crystal & space group & functional & net magnetization [μB/atom] \\
\hline
Mn$_{2}$IrB$_{2}$ & Cmmm & r²SCAN & 1.3 \\